DFT (r2SCAN) gives Sn diffusion along the (11-22)[1-100] symmetric tilt grain boundary in hcp Ru (remark: this method missed its lab check) an energy of the segregated solute minus that at its most stable site in bulk Ru of -0.56 eV.